Calculated properties

GaTiTaO6 (P4_2nm, No. 102) was studied in r²SCAN, where its formation energy equals -2.88 eV/atom. Within r²SCAN, OsSn (P2_13, No. 198) is found to have a formation energy of 0.46 eV/atom. Within LDA, Cr2GaC MAX phase (P6_3/mmc, No. 194) is found to have a formation energy of -0.22 eV/atom. Within r²SCAN, Mg2AlAsN4 (Pmn2_1, No. 31) is found to have a formation energy of -0.88 eV/atom. Within r2SCAN+rVV10, Ba5In2Sb6 (Pbam, No. 55) is found to have a formation energy of -1.05 eV/atom. GdCu6O8I (Fm-3m, No. 225) was studied in r2SCAN+U, where its formation energy equals -1.20 eV/atom. In the lab, NaBO2 (R-3c) shows a formation enthalpy of -975.7 kJ/mol (298 K). NaBO2 (R-3c, No. 167) was studied in r²SCAN, where its formation energy equals -2.44 eV/atom. In the lab, InF3 (R-3c) shows a formation enthalpy of -1189 kJ/mol. InF3 (R-3c, No. 167) was studied in rev-vdW-DF2, where its formation energy equals -2.57 eV/atom. LaInO (P4/nmm, No. 129) was studied in HSE06, where its formation energy equals -2.18 eV/atom. Within r²SCAN, MgAg2In (Fm-3m) is found to have a formation energy of -0.16 eV/atom. In experiments on UB12 (Fm-3m), the formation enthalpy is -103.5 kcal/mol (298 K). UB12 (Fm-3m, No. 225) was studied in r²SCAN, where its formation energy equals -0.28 eV/atom. Bi3InTa4O16 (P1, No. 1) was studied in r²SCAN, where its formation energy equals -2.45 eV/atom. Na2Sn3O7 (Pnma, No. 62) was studied in HSE06, where its formation energy equals -1.68 eV/atom. Ti2NbSi2 (P4/mbm, No. 127) was studied in r²SCAN, where its formation energy equals -0.80 eV/atom. Within r²SCAN, YHf4N4 (I4/m, No. 87) is found to have a formation energy of -1.69 eV/atom. Within r²SCAN, NbCoAs (Pnma) is found to have a formation energy of -0.50 eV/atom. MgPd2Si (Fm-3m, No. 225) was studied in r²SCAN, where its formation energy equals -0.60 eV/atom. Within r2SCANh, Tm4Mo4O11 (Pbam, No. 55) is found to have a formation energy of -3.02 eV/atom. Within HSE06, Ag2Ga2Se3S (C2, No. 5) is found to have a formation energy of -0.59 eV/atom. In the lab, PuAl3 (phase not stated) shows a formation enthalpy of -180.8 kJ/mol. AuCu3-type PuAl3 was studied in r²SCAN, where its formation energy equals -0.36 eV/atom. Ba2Cd3Bi4 (Cmce, No. 64) was studied in r2SCAN+rVV10, where its formation energy equals -0.60 eV/atom. NaNi2IO6 (R-3, No. 148) was studied in r2SCAN+U, where its formation energy equals -1.07 eV/atom. ThMg (P4/nmm, No. 129) was studied in r²SCAN, where its formation energy equals 0.03 eV/atom. BiCuP2Se6 (R-3, No. 148) was studied in r2SCAN+rVV10, where its formation energy equals -0.22 eV/atom.